First-principles data

- Li<sub>2</sub>SnMoO<sub>6</sub> (R3, rhombohedral): DFT (PBE) (remark: doubtful: it includes the strain energy of another functional's geometry) E<sub>form</sub> -1.86 eV atom⁻¹
- BaAl<sub>2</sub>TiO<sub>6</sub> (P4/mmm, tetragonal): DFT (PBE) E<sub>form</sub> -2.48 eV atom⁻¹
- HfCo<sub>6</sub>Ge<sub>3</sub>Si<sub>3</sub> (P-6m2, hexagonal): MACE-MPA-0 (machine-learned potential) E<sub>form</sub> -0.41 eV atom⁻¹
- ordered Hf<sub>0.5</sub>Zr<sub>0.5</sub>N (C2/m, monoclinic), C2/m order with 50% unlike pairs: rSCAN (remark: doubtful: it includes the strain energy of another functional's geometry) E<sub>form</sub> -2.01 eV atom⁻¹
- CsYCdN<sub>2</sub> (P-4m2, tetragonal): DFT-LDA E<sub>form</sub> -0.59 eV atom⁻¹
- ordered Zr<sub>0.5</sub>Ti<sub>0.5</sub>H (Pmmm, orthorhombic): PET-OMAD-S (machine-learned potential) E<sub>form</sub> -0.43 eV atom⁻¹
- LiMn<sub>2</sub>PbF<sub>9</sub> (C2/c, monoclinic): PBE+U E<sub>form</sub> -2.82 eV atom⁻¹
- Mo<sub>3</sub>Nb<sub>2</sub>Cr<sub>3</sub>N<sub>8</sub> (Pm, monoclinic): MACE-MPA-0 (machine-learned potential) (remark: not the ground state; doubtful: it relaxed to a cell whose proportions differ from the given one's by over 8%) E<sub>form</sub> -0.48 eV atom⁻¹
- PbCd5S2Se4 (Cm): DFT (PBE) (remark: doubtful: it includes the strain energy of another functional's geometry) E<sub>form</sub> -0.57 eV atom⁻¹
- CrFe<sub>3</sub>O<sub>6</sub> (R3, rhombohedral): DFT (PBE) E<sub>form</sub> -1.43 eV atom⁻¹
- Hg5Se4Te (I-4m2): DFT-LDA E<sub>form</sub> -0.19 eV atom⁻¹
- BaCaV<sub>2</sub>O<sub>6</sub> (P-6m2, hexagonal): DFT (PBE) E<sub>form</sub> -2.55 eV atom⁻¹
- W2S3Se (P-6m2), P-6m2 order with 15% unlike pairs: DFT-LDA (remark: doubtful: it includes the strain energy of another functional's geometry) E<sub>form</sub> -0.92 eV atom⁻¹
- Fe<sub>2</sub>TiO<sub>4</sub> (Fd-3m, cubic): DFT (PBE) (remark: doubtful: it includes the strain energy of another functional's geometry) E<sub>form</sub> -1.84 eV atom⁻¹; vs measured: formation enthalpy -1497.4 kJ/mol (ulvospinel, 298.15 K)
- ordered Zr<sub>0.5</sub>Ti<sub>0.5</sub>C (Pmmn, orthorhombic): TPSS (remark: doubtful: it includes the strain energy of another functional's geometry) E<sub>form</sub> -0.95 eV atom⁻¹
- MoReS<sub>3</sub>Se (Pmm2, orthorhombic): rev-vdW-DF2 E<sub>form</sub> -0.64 eV atom⁻¹
- Y<sub>2</sub>HfZrO<sub>7</sub> (Cm, monoclinic): r2SCAN meta-GGA E<sub>form</sub> -3.69 eV atom⁻¹
- SnZnTe<sub>2</sub> (Cm, monoclinic): DFT (PBEsol) E<sub>form</sub> -0.22 eV atom⁻¹
- ordered ZrSi<sub>0.5</sub>Ge<sub>0.5</sub> (Pmmm, orthorhombic): DFT (PBE) E<sub>form</sub> -0.59 eV atom⁻¹
- CoAl<sub>2</sub>B<sub>6</sub> (R-3m, rhombohedral): DFT-LDA (remark: not the ground state; doubtful: it includes the strain energy of another functional's geometry) E<sub>form</sub> -0.03 eV atom⁻¹
- WTi3Si2Ge2 (Pmm2): PET-OMAD-S (machine-learned potential) E<sub>form</sub> -0.42 eV atom⁻¹
- Sr<sub>2</sub>IrO<sub>4</sub> (I4/mmm, tetragonal): DFT-LDA (remark: doubtful: it includes the strain energy of another functional's geometry) E<sub>form</sub> -2.28 eV atom⁻¹
- GaAl<sub>3</sub>P<sub>2</sub>As<sub>2</sub> (Pmm2, orthorhombic): DFT (PBE) E<sub>form</sub> -0.51 eV atom⁻¹
- PdCu<sub>2</sub>Sn (P-6m2, hexagonal): DFT-LDA E<sub>form</sub> 0.08 eV atom⁻¹